Computed values

Q: What does DFT (r2SCAN) give for Fe2HfSi2 (Pbcm)?
A: The net magnetic moment μ is 0.00 μB per atom.

Q: What does r²SCAN+rVV10 give for In2SbSe5 (P2/c)?
A: The net magnetic moment μ is 0.00 μB per atom.

Q: What does DFT (r2SCAN) give for In2SiO3 (P1)?
A: The net magnetic moment μ is 0.00 μB per atom.

Q: What does DFT (r2SCAN) give for In2Li3Se4F (P-421m)?
A: The net magnetic moment μ is 0.00 μB per atom.